Computed values

At the LC-ωPBE + transition-state theory with a kT/h prefactor level, a Si dangling bond back-bonded to two O atoms and one Si atom near the SiO2/Si0.75Ge0.25(110) interface (Si0.75Ge0.25 strained to Si) (1.4 Å into the amorphous SiO2 from interface 1, total charge 0, reaction: Si• + NH3 → Si-NH2 + H) (remark: one path at one site in one model; the bonds that change differ from those named; the released atom ends up bonded, not free; only one step of a longer route, starting from an intermediate; not checked against measurements) shows a log10 of the backward rate constant in s⁻¹, including ZPE correction, at 125 °C of 6.3 and a log10 of the backward rate constant in s⁻¹, including ZPE correction, at 400 °C of 9.2. According to HISS + transition-state theory with a kT/h prefactor, three-coordinated Si defect (2 × Si, 1 × O neighbors) near the interface of Si(001) with SiO2 (1.2 Å into the Si from interface 1, total charge +1, reaction: Si-H + H on an anion → bare Si + H2) (remark: one path at one site in one model; the same calculation in HSE06 missed its lab check) has a log10 of the backward rate constant in s⁻¹, including ZPE correction, at 125 °C of 4.5 and a log10 of the backward rate constant in s⁻¹, including ZPE correction, at 400 °C of 8.2.